{"compound": "amorphous Hf52Si27Sr11Zr10 oxide", "method": "r²SCAN with HSE06's shift", "remark": "a learned potential made the glass", "computed Tauc-plot optical bandgap [eV]": 5.75, "n at 633 nm": 1.885}
{"compound": "a-Ga–Ge–Te–S (18 at.% Ga, 9 at.% Ge, 66 at.% Te and 7 at.% S)", "method": "r²SCAN with HSE06's shift", "remark": "a learned potential made the glass; this method failed a lab check: Tauc gap, between like materials", "computed Tauc-plot optical bandgap [eV]": 0.760}
{"compound": "a-SiLaMgKOx (Si:La:Mg:K = 56:30:8:6)", "method": "r2SCAN meta-GGA", "remark": "a learned potential made the glass", "ε(0)": 10.2}
{"compound": "a-AlBaTiOx (Al:Ba:Ti = 80:10:10)", "method": "r2SCAN meta-GGA", "remark": "a learned potential made the glass", "ε(0)": 10.7}
{"compound": "amorphous Si81Li12B7 oxide", "method": "r2SCAN meta-GGA", "remark": "a learned potential made the glass", "ε(0)": 4.52}
{"compound": "a-AlSrHfNbOx (Al:Sr:Hf:Nb = 28:27:23:22)", "method": "r²SCAN with HSE06's shift", "remark": "a learned potential made the glass", "computed Tauc-plot optical bandgap [eV]": 4.65, "n at 633 nm": 1.891}
{"compound": "amorphous Zn53Ga38Hf9 oxide", "method": "r²SCAN with HSE06's shift", "remark": "a learned potential made the glass", "n at 633 nm": 1.969}
{"compound": "amorphous Ca40Al37Si23 oxide", "method": "r²SCAN with HSE06's shift", "remark": "a learned potential made the glass", "computed Tauc-plot optical bandgap [eV]": 5.89, "n at 633 nm": 1.671}
{"compound": "amorphous Si44Se56", "method": "r2SCAN meta-GGA", "remark": "a learned potential made the glass", "ε(0)": 6.97}
{"compound": "a-Ge–As–Se–S (22 at.% Ge, 13 at.% As, 55 at.% Se and 10 at.% S)", "method": "r²SCAN+rVV10", "remark": "a learned potential made the glass", "mass density [g/cm3]": 3.999, "elastic modulus [GPa]": 14.6, "average coordination number Z": 2.57, "average nearest-neighbor bond length [Å]": 2.373, "formation energy [eV/atom]": -0.159}
{"compound": "a-HfLaOx (Hf:La = 60:40)", "method": "r²SCAN+rVV10", "remark": "a learned potential made the glass", "mass density [g/cm3]": 7.990, "elastic modulus [GPa]": 113, "average cation CN": 6.55, "average nearest-neighbor bond length [Å]": 2.269, "formation energy [eV/atom]": -3.76}
{"compound": "a-As–Se (39 at.% As and 61 at.% Se)", "method": "r2SCAN meta-GGA", "remark": "a learned potential made the glass", "ε(0)": 11.4}
{"compound": "a-ZrAlHfOx (Zr:Al:Hf = 61:31:8)", "method": "r²SCAN with HSE06's shift", "remark": "a learned potential made the glass", "computed Tauc-plot optical bandgap [eV]": 5.22, "n at 633 nm": 2.066}
{"compound": "a-HfSiAlOx (Hf:Si:Al = 56:37:7)", "method": "r2SCAN meta-GGA", "remark": "a learned potential made the glass", "ε(0)": 10.3}
{"compound": "a-SiBaOx (Si:Ba = 88:12)", "method": "r2SCAN meta-GGA", "remark": "a learned potential made the glass", "ε(0)": 5.17}
{"compound": "a-HfTiZnOx (Hf:Ti:Zn = 67:27:6)", "method": "r²SCAN with HSE06's shift", "remark": "a learned potential made the glass", "computed Tauc-plot optical bandgap [eV]": 4.31, "n at 633 nm": 2.155}